Formula; Symmetry; Case; Functional; Remark; Energy of substitution [eV]
corundum-type In2O3; R-3c; Si substituting for In, 1 in 12; PET-OMat-S (machine-learned potential); -; -1.13
ordered In0.5Ga0.5S; P63mc; substitutional zinc on the indium site, on 1 of 8 sublattice sites; LDA; doubtful: it includes the strain energy of another functional's geometry; 0.58
In6N5P; P3m1; substitutional zinc on the indium site (site 2 of 6), on 1 of 24 sublattice sites; r²SCAN; doubtful; 0.74
MgCdZn2S4; R3m; Al substituting for Zn (site 1 of 2), 1 in 8; PET-OMat-S (machine-learned potential); -; 0.00
ordered ScIn0.5Ga0.5O3; R3; substitutional lead on the gallium site, on 1 of 4 sublattice sites; PET-OMat-S (machine-learned potential); -; 3.05
ordered InAs0.25P0.75; P-43m; substitutional tin on the phosphorus site, on 1 of 12 sublattice sites; PET-OMAD-S (machine-learned potential); -; 1.39
Ge2SbGaTe5; P3m1; Pb substituting for Sb, 1 in 4; SevenNet-0 (machine-learned potential); doubtful: it includes the strain energy of another functional's geometry; -0.24
Si3As4; P31c; Ga substituting for Si (site 2 of 2), 1 in 12; MACE-MPA-0 (machine-learned potential); -; -0.42
NbP; Imm2; substitutional silicon on the phosphorus site (site 1 of 2), -3% (100) epitaxial strain, dopant fraction 1/18; PBE; -; 1.60
GaInO3; Cm; substitutional silicon on the indium site (6-fold site), on 1 of 6 sublattice sites; PBEsol; -; -2.15
Na3AsSe3; P213; substitutional silicon on the arsenic site, on 1 of 4 sublattice sites; PBEsol; -; 0.07
ordered Ge0.25Si0.75; P-4m2; substitutional phosphorus on the silicon site (next to 4 Si), on 1 of 24 sublattice sites; LDA; doubtful: it includes the strain energy of another functional's geometry; 0.23
MoVS4; P-6m2; Fe substituting for Mo, 1 in 4; MACE-MPA-0 (machine-learned potential); doubtful: it includes the strain energy of another functional's geometry; 2.29
ZnTe; -; substitutional arsenic on the tellurium site, on 1 of 16 sublattice sites; PET-MAD-S 1.6 (machine-learned potential); -; 1.02
B20 RhSi; -; substitutional antimony on the silicon site, on 1 of 16 sublattice sites; PBEsol; doubtful: it includes the strain energy of another functional's geometry; 2.21
3C-SiC; -; substitutional indium on the silicon site, on 1 of 27 sublattice sites; MACE-MPA-0+D3(BJ) (machine-learned potential); -; 3.44
Mo4S5Se3; P3m1; Bi substituting for Mo (site 1 of 4), 1 in 12; PBE+D3(BJ); -; 5.34
ZrSe2; P-3m1; P substituting for Se, under +0.75% of biaxial strain in the (0001) plane, 1 in 18; PBE+D3(BJ); doubtful; 1.72
Co2Ni3Si10; C2/m; Fe substituting for Ni (site 2 of 2), 1 in 6; LDA; doubtful: it includes the strain energy of another functional's geometry; -0.32
ordered Cd0.5Hg0.5Se0.5Te0.5; R3m; substitutional arsenic on the selenium site, on 1 of 7 sublattice sites; SevenNet-l3i5 (machine-learned potential); -; 1.01
rocksalt PbTe; Fm-3m; substitutional antimony on the tellurium site, on 1 of 16 sublattice sites; PBEsol; doubtful: it includes the strain energy of another functional's geometry; 1.31
In2Ga2AlSb5; C2; Pb substituting for Ga (site 2 of 2), 1 in 6; PBEsol; -; 0.98
NbHf3N4; Pm-3m; substitutional oxygen on the nitrogen site (next to 6 Hf), on 1 of 16 sublattice sites; SevenNet-0 (machine-learned potential); -; -0.83
GaP; -; substitutional silicon on the phosphorus site, on 1 of 16 sublattice sites; WC; doubtful: it includes the strain energy of another functional's geometry; 1.72